DFT results

SiH3(NEt2) adsorbed on a free monolayer of MoS2 (non-dissociative adsorption, θ = 0.72 nm⁻²) was studied in r2SCAN+rVV10, where its closest-contact distance between adsorbate H and surface S atoms not bonded to each other equals 2.88 Å, its largest change in Si-N bond length on adsorption equals 0.013 Å and its largest change in Si-H bond length on adsorption equals -0.012 Å.
Within ωB97M-V//ωB97X-D3(BJ), the oxidative addition reaction Ir(acac)(g) + SiH2Cl2(g) → Ir(SiH2Cl)(acac)Cl(g) (acac: acetylacetonate) (remark: this method missed its lab check on transition metals' reaction enthalpies) is found to have an enthalpy of reaction at 298 K of -241.4 kJ/mol, a reaction Gibbs free energy (T = 100 °C, p = 1 bar) of -179.9 kJ/mol, a reaction Gibbs free energy (T = 200 °C, p = 1 bar) of -162.1 kJ/mol, a reaction Gibbs free energy (T = 300 °C, p = 1 bar) of -144.4 kJ/mol and a reaction Gibbs free energy (T = 400 °C, p = 1 bar) of -126.7 kJ/mol.
Within RPBE//r2SCAN+rVV10, the reaction O-H* + O-MoO2Cl* → (O)2MoO2* + HCl (later ligand exchange; following O-H* + MoO2Cl2 → O-MoO2Cl* + HCl; the grafted Mo is bonded to two O and one OH of the surface) on hydroxylated monoclinic-phase HfO2 (001), bridging OH site density 7.6 per nm² (slab model with a 1.06 nm² lateral cell) (remark: not checked against measurements) is found to have a reaction energy with products at infinite separation of 0.95 eV and a reaction energy including product desorption, at the best site found of 0.68 eV.
Within ωB97X-D3(BJ), the gas-phase protolysis SiBr4 + HCl → SiBr3Cl + HBr is found to have a reaction entropy change ΔS at 298 K and a pressure of 1 bar of 13.4 J/(mol K) and a change in zero-point energy on reaction of -0.4 kJ/mol.
wurtzite GaN with Mg on 8.33% of the cation sites and Zr on 8.33% of the cation sites (stress-free, one quasi-random Ga40Mg4Zr4N48 cell, uniform polarization reversal through the layered hexagonal structure) was studied in HSE06 on r2SCAN+rVV10 geometries, where its calculated band gap (at the transition state) equals 2.6 eV.
the aqueous oxidation of the Si-Si bond of Si(SiH3)(CH3)(OH)-SiH3 (a cluster model of silicon with carbon) by peracetic acid (3 extra explicit H2O, [etchant] = 1 M, multistep oxidation, not the lowest path found) was studied in r2SCAN-D4/SMD//B3LYP-D4 (remark: this method missed its lab check), where its overall free-energy barrier ΔG‡ (25 °C, largest climb from the reactants or any earlier minimum) equals 93.0 kJ/mol.
Within r2SCAN ΔSCF on HSE06 geometries, a Si atom (bonded to 1 F at 1.59 Å, 1 O at 1.62 Å and 2 Si at 2.32 to 2.33 Å; bonded to the added F; 1.3 Å into the Si from the interface) at a Si dangling bond (backed by two Si and one O) with added F (charge 0; 0.7 Å into the Si from the interface) in a stack of SiO2/Si(001) stack (remark: atoms' shifts narrowly missed their lab check; one small model of the interface; the frozen core made Si's shifts 12% too large in test molecules) is found to have a defect-induced shift in the Si 2p binding energy of the same atom of 0.83 eV.
gaseous CuCp2 (name: bis(cyclopentadienyl)copper) was studied in r2SCAN-D4//ωB97X-D3(BJ) (remark: not checked against measurements; the double hybrid and the other functionals disagree), where its adiabatic EA with rearrangement of the anion equals 1.95 eV.
(1-ethyl-1,4-cyclohexadiene)(ethylbenzene)ruthenium adsorbed on Si(100)-(2×1) with H-Si-Si-H surface dimers (one H per dimer atom) (1.18 nm² of surface per supercell) was studied in transition-state theory on rev-vdW-DF2//r2SCAN+rVV10 (remark: not checked against measurements), where its log10 of the rate constant for non-dissociative desorption in s⁻¹ at 150 °C equals 12.2.
magnesium and vanadium co-doped AlN, hexagonal BN-like polymorph with planarity enforced, 33.3% and 16.7% of cation sites respectively (zero pressure, one Al24Mg16V8N48 SQS) was studied in HSE06 on r2SCAN+rVV10 geometries (remark: not checked against measurements), where its ΔE relative to wurtzite equals 52.0 meV per formula unit.
Within HSE06 on r2SCAN geometries, the (111) extrinsic stacking fault in cubic AlN (aluminum nitride) [#216] (remark: not checked against measurements) is found to have a fault energy per unit area of -184 mJ/m².
gaseous Rh(HCOO)Cl2 was studied in PBE0-D3(BJ)//ωB97X-D3(BJ), where its singlet energy relative to the triplet equals 29.6 kJ/mol.